According to DD-PBE0 on r²SCAN geometries, a single interstitial La atom in a-WO$_{3}$ (Fermi level at mid-gap) (remark: not checked against measurements; a learned potential made the glass) has a stable charge state q of 3 e.
According to DFT-r2SCAN, a single interstitial Re atom in a-W$_{39}$Si$_{23}$N$_{38}$ (relaxed from the largest voids, mean over sites) (remark: not checked against measurements; a learned potential made the glass; the glass settled further at some sites) has a dissolution energy relative to bulk Re of 0.86 eV.
According to r²SCAN+rVV10, the reaction O-H* + YCp3 → O-Y(C5H5)2* + CpH (first ligand exchange) on hydroxylated α-Al$_{2}$O$_{3}$(0001), with 15.3 bridging OH per nm² (1.37 nm² cell) (remark: not checked against measurements) has an energy of reaction ΔE$_{r}$ (reactants and products both separated) of -0.42 eV, an overall reaction energy at the most favourable site found (isolated reactants → isolated products) of -0.74 eV, a pre-desorption reaction energy E$_{rxn}$ (vs. separated reactants) of -1.05 eV and a desorption energy E$_{des}$ of the gaseous product of 0.63 eV.
At the PBEsol ΔSCF on r²SCAN geometries level, a defect pair of a La-for-Hf substitution and an O monovacancy in ordered Hf$_{0.5}$Zr$_{0.5}$O$_{2}$ (Pc) (polar orthorhombic phase, Hf and Zr in alternate (001) planes, charge -1, on the O site with 2 Hf at 2.04 to 2.13 Å and 1 Zr at 2.17 Å, atom: O with 2 Zr at 2.10 to 2.24 Å, 1 Hf at 2.15 Å and 1 La at 2.47 Å, 2.5 Å from the defect) (remark: such values missed their lab check) shows an O 1s core-level shift relative to the same site in the perfect crystal of -0.50 eV and an O 1s core-level binding energy shift relative to the average over O sites in the perfect crystal of -0.27 eV.
At the r²SCAN+rVV10//rev-vdW-DF2 level, C$_{2}$H$_{5}$ adsorbed on Al-terminated Al$_{3}$Ti(110) precovered with 10.7 C per nm² (1.4 nm² cell) (remark: the same calculation in rev-vdW-DF2 missed its lab check on clean surfaces; the surface itself rearranges; the layer rearranges into a lower form than its reference; the layer has a lower arrangement that the search missed; may include a further rebuilding of the surface) shows an E$_{form}$ using CH$_{4}$ gas and H$_{2}$ gas as references of 0.16 eV and a shift in adsorption energy vs. the clean surface (positive if weaker) of -1.19 eV.
At the DFT-PBEsol level, the band of the rock of SiH3 bonded to N (mixed with the bend of NH bonded to two Si; one mode per cell) at the reacting site after the step N-H* + SiH3(NiPr2) → N-SiH3* + HNiPr2 on β-Si$_{3}$N$_{4}$(0001) with 6.0 NH$_{2}$/nm² and 6.0 NH/nm² (1.5 nm² cell) (remark: not checked against measurements; the product may have lower forms; rough, from few k-points) shows an IR intensity per cell summed over both in-plane directions of 69 km/mol.
According to BEEF-vdW on rev-vdW-DF2 geometries, an ordered monolayer of the thiol C4H10S (R-SH → RS* + H*, R = butyl, H* on a surface anion) on clean MgO(100) (3.25 molecules per nm², 2 per cell) (remark: not checked against measurements; protons moved, so the layer isn't quite the equation's product) has a grafting energy per molecule from the vapour onto the ungrafted surface (favourable when negative) of -0.49 eV.
At the B3LYP-D4/C-PCM with no outer waters level, the neutral complex [Hf(C$_{5}$H$_{7}$O$_{2}$)$_{2}$(OH)$_{2}$(H$_{2}$O)] in water (pentagonal bipyramidal, singlet, ligand bound by 4 carbonyl O; ligand, in any protonation state: acetylacetonate) shows an O–H distance for the bond involving the most positive hydrogen atom of 0.971 Å, a vibrational ZPE of 715.1 kJ mol⁻¹ and a number of atoms directly bonded to the hafnium atom of 7.